Calculated properties

With r²SCAN, we obtain for W4Mn3 (space group R-3m) (on the lattice of W4Mo3) an electronic density of states near the Fermi level (within about 0.2 eV) of 0.804 states/eV per atom, a spin polarisation in the vicinity of the Fermi level of -12.65 % and a highest spin moment of any atom of 3.747 μB.

Calculations on Ti2IrPtNi2Ga2 (space group P-4m2) (on the lattice of Ti2IrPtNi2Al2) with SOGGA yield an electronic density of states near the Fermi level (within about 0.2 eV) of 0.824 states/eV per atom.

With GGA-PBEsol, we obtain for TiS (titanium monosulphide) (space group P-6m2, no. 187) (pressure: 8 GPa) an electronic density of states near the Fermi level (within about 0.2 eV) of 0.167 states/eV per atom and a mean Fermi speed of 2.305 10⁵ m/s.

With r2SCAN+SOC, we obtain for MnSe (manganese monoselenide) (space group P63/mmc, no. 194) (remark: not the ground state) an electronic density of states near the Fermi level (within about 0.2 eV) of 0.498 states/eV per atom, a highest spin moment of any atom of 4.124 μB and a max. abs. orbital moment on a single atom of 0.009 μB.